Computed values

- TaNb₆Ru₇ intermetallic [C2/m]: PET-OMat-S (machine-learned potential) lowest optical phonon at the zone centre (negative if imaginary) 43.27 cm⁻¹
- Pb2O3 [P21/c], (001) surface, 7.2 Å film: DFT-r2SCAN mean distance to the nearest neighbour 2.123 Å, distance between the film's outermost nuclei 6.297 Å, shortest distance between two atoms 2.011 Å
- CuAgZnSnS₄ [I4̄]: DFT-r2SCAN density 4.712 g/cm³, mean distance to the nearest neighbour 2.349 Å, lattice constant a 5.504 Å, lattice constant c 11.26 Å, mean distance from Cu to its 4 nearest neighbours 2.294 Å, mean distance from Ag to its 4 nearest neighbours 2.523 Å
- MgCd₃Se₂Te₂ [P3m1], point defect S_Se (site 1 of 4), 1 out of 12: MACE-MPA-0+D3(BJ) (machine-learned potential) substitution energy -0.11 eV
- Pd5Au2Zn2 [C2/m], (010) surface, 6.0 Å film: DFT-PBEsol work function 5.04 eV
- Cs2Rb2TeSSe4 [Cm]: DFT-HSE06 energy of mixing from Rb4TeSSe4 and Cs4TeSSe4 in the Cm structure 4.509 meV/atom
- La₃FeC₃ (lanthanum iron carbide) [Cmcm], (100) facet, t_film = 8.6 Å: DFT-PBEsol surface energy 1.44 J/m²
- La5Pt2Sn [Fmmm], neutral Sn-on-Pt antisite (site 2 of 2), 32-atom cell, from the pure elements: r²SCAN+SOC (remark: doubtful: it includes the strain energy of another functional's geometry) formation energy 0.98 eV
- Hf₄CuZn₃ intermetallic [P4/mmm]: r²SCAN+D3(BJ) volume 17.1 Å³ per atom
- Al5N4As [Cm]: r²SCAN+SOC density of states within about 0.4 eV of the Fermi level 0.093 states/eV per atom
- NbRh [P4/mmm], Hf substituting for Nb, 1 in 16: r²SCAN+SOC density of states within about 0.4 eV of the Fermi level 0.826 states/eV per atom
- ScBi₂SbSe₆ [Cm], free-standing 2D crystal, 2-layer: r²SCAN+D3(BJ) (remark: doubtful) ionization energy 5.89 eV
- HfFePdAl intermetallic [I4̄m2], point defect Ni_Al, 1 out of 8: DFT-r2SCAN density of states within about 0.4 eV of the Fermi level 0.661 states/eV per atom, net spin moment of the cell 0.001 μB, largest spin moment on one atom 2.261 μB
- Al₂PAs [P6̄m2]: DFT-PBEsol lowest optical phonon at the zone centre (negative if imaginary) 178.6 cm⁻¹
- Ta₈Pd intermetallic [I4/mmm], (100) facet, t_film = 14.4 Å: DFT-r2SCAN density of states within about 0.2 eV of the Fermi level 0.927 states/eV per atom
- LaAu₂In₂ intermetallic [I4/mmm]: DFT-PBEsol bulk modulus 91 GPa